Calculated properties

When ordered V<sub>2</sub>Ge<sub>0.5</sub>Si<sub>0.5</sub>N [P-6m2] is calculated with PET-OMat-S (machine-learned potential), the energy of formation is -0.78 eV/atom.

We ran rVV10 on an ultrathin sheet of ordered In<sub>0.75</sub>Ga<sub>0.25</sub>Te<sub>0.5</sub>Se<sub>0.5</sub> [Pm] (number of layers: 1) and found that its energy of formation is -0.30 eV/atom.

We ran LDA on L12 AgCu<sub>3</sub> (remark: doubtful: it includes the strain energy of another functional's geometry) and found that its energy of formation is 0.10 eV/atom.

We ran PBEsol on Sc<sub>4</sub>ZrCu<sub>5</sub> [P4/mmm] and found that its energy of formation is -0.23 eV/atom.

We ran r2SCAN+D3(BJ) on ordered Cs<sub>0.5</sub>K<sub>0.5</sub>InF<sub>3</sub> [R3] (remark: doubtful: it includes the strain energy of another functional's geometry) and found that its energy of formation is -2.72 eV/atom.

When BaMgS<sub>2</sub> [Pnma] is calculated with PBEsol+D3(BJ) (remark: doubtful: it includes the strain energy of another functional's geometry), the energy of formation is -1.90 eV/atom.

When ordered Hf<sub>0.5</sub>Zr<sub>0.5</sub>Ni<sub>6</sub>Sb [I4/mmm] is calculated with TM (remark: doubtful: it includes the strain energy of another functional's geometry), the energy of formation is -0.35 eV/atom.

When Nb<sub>3</sub>VMo<sub>2</sub>Al<sub>2</sub> [C2] is calculated with PBEsol, the energy of formation is -0.19 eV/atom.

We ran mBEEF on In<sub>4</sub>Sb<sub>2</sub>Te<sub>9</sub> [C2/m] (remark: doubtful: it includes the strain energy of another functional's geometry) and found that its energy of formation is -0.23 eV/atom.

We ran PBEsol on Cs<sub>2</sub>SnBr<sub>3</sub>ClI<sub>2</sub> [Fmm2] and found that its energy of formation is -1.34 eV/atom.

We ran rev-vdW-DF2 on Pb<sub>5</sub>Sn<sub>3</sub>S<sub>4</sub>Se<sub>4</sub> [Pmm2] (remark: doubtful: it includes the strain energy of another functional's geometry) and found that its energy of formation is -0.56 eV/atom.

We ran r2SCAN on ordered Ag<sub>2</sub>GeS<sub>2</sub>Te<sub>0.5</sub>Se<sub>0.5</sub> [Cm] and found that its energy of formation is -0.25 eV/atom.